Computed values

When ordered Ge0.75Si0.25C (No. 6) is calculated with PET-OMAD-S (machine-learned potential), the lowest optical phonon at the zone centre (negative if imaginary) is 114.2 cm⁻¹. We ran MACE-MPA-0+D3(BJ) (machine-learned potential) on KLiMgS2 (No. 119) and found that its lowest optical phonon at the zone centre (negative if imaginary) is 72.59 cm⁻¹. We ran PET-MAD-S 1.6 (machine-learned potential) on LuGeS (No. 129) and found that its lowest optical phonon at the zone centre (negative if imaginary) is 74.73 cm⁻¹. We ran r²SCAN on MgZnGeS4 (No. 82) (-2.4% axial strain in the [110] direction) and found that its lowest optical phonon at the zone centre (negative if imaginary) is 106.0 cm⁻¹, its mean electronic relative permittivity is 5.069 and its long-wavelength refractive index (mean over directions) is 2.251. When RbInO2 (No. 166) is calculated with PBEsol+D3, the lowest optical phonon at the zone centre (negative if imaginary) is 81.72 cm⁻¹. We ran vdW-DF2 on ordered Cs0.5Rb0.5NaS (No. 99) and found that its lowest optical phonon at the zone centre (negative if imaginary) is 57.89 cm⁻¹. When LiMoOsAl (No. 216) (+2.4% isotropic strain within the (001) plane) is calculated with LDA, the lowest optical phonon at the zone centre (negative if imaginary) is 182.0 cm⁻¹. We ran PBEsol on NaInBr4 (No. 82) and found that its lowest optical phonon at the zone centre (negative if imaginary) is 25.35 cm⁻¹, its mean electronic relative permittivity is 2.877, its long-wavelength refractive index (mean over directions) is 1.696 and its birefringence (extraordinary less ordinary index) is -0.028. When ordered Sn2.5Si0.5C (No. 160) is calculated with PBEsol, the lowest optical phonon at the zone centre (negative if imaginary) is 17.17 cm⁻¹. We ran r²SCAN on W2RuPt (No. 123) and found that its lowest optical phonon at the zone centre (negative if imaginary) is 113.4 cm⁻¹, its resistivity from phonons at 300 K (in the basal plane) is 11.67 μΩ cm, its resistivity from phonons at 300 K (along c) is 12.38 μΩ cm, its electron-phonon coupling constant λ is 0.437 and its electrons' mean free path at 300 K is 9.225 nm. When AgNa2YCl6 (No. 146) is calculated with r²SCAN, the lowest optical phonon at the zone centre (negative if imaginary) is 50.31 cm⁻¹, the mean electronic relative permittivity is 2.915, the long-wavelength refractive index (mean over directions) is 1.707 and the birefringence (extraordinary less ordinary index) is 0.005. When K2CaH3F (No. 71) (-1% isotropic strain within the (001) plane) is calculated with PBEsol+D4, the lowest optical phonon at the zone centre (negative if imaginary) is 68.17 cm⁻¹.